Calculated properties

Compound, Symmetry, System, Functional, Remark, Result
4H-SiC, P63mc, "F on C's site next to vanadium (V, which isn't a vacancy) on Si's site, 4H polytype, charge +2, spin 1, on the hexagonal site of C and the quasi-cubic site of Si, about C1 symmetry, nucleus: C with 3 Si at 1.86 to 1.87 Å and 1 V at 2.03 Å, 2.03 Å from the atom with the most spin", r2SCAN on HSE06 geometries, in a test radical the isotropic part was over 25% off the all-electron value, A_iso(¹³C) -13.0 MHz; dipolar ¹³C hyperfine coupling constant T (A∥ = a_iso + 2T) -0.46 MHz
diamond (C), -, "nearest-neighbor O_C–Sn_C pair, charge +1, spin 1/2, about Cs symmetry, nucleus: C with 3 C at 1.49 to 1.51 Å, with the most spin", DD-PBE0 on HSE06 geometries, -, A_iso(¹³C) 116 MHz; dipolar ¹³C hyperfine coupling constant T (A∥ = a_iso + 2T) 71.7 MHz; Voronoi atomic spin population ρ 0.615 electrons